Computed values

Task: estimate the r2SCAN+U result for MgFeCrO4 (magnesium iron chromium oxide) in Imma, #74.
Answer: site magnetic moment (max.) 3.77 μB, Js 0.32 T and energy of the lowest non-ferromagnetic order relative to the ferromagnetic state -119.6 meV per magnetic atom

Task: estimate the DFT-PBE result for NaB2F7 in P2_1, #4.
Answer: shear modulus of elasticity 4.4 GPa and Young's modulus of elasticity 11 GPa

Q: What does DFT (r2SCAN) give for CsKAs2O6 in C2?
A: The ε∞ (r2SCAN) is 2.45.

Q: What does r2SCAN+U give for Li2Fe3RuO8 (lithium iron ruthenium oxide) in P4_332, #212 (remark: the magnetic order is undecided)?
A: The magnetic moment per atom is 0.86 μB/atom.